DFT results

compound  space group  theory  magnetic moment [μB per atom]
Na<sub>2</sub>TiCl<sub>6</sub>  P-3m1  r²SCAN+U+rVV10  0.00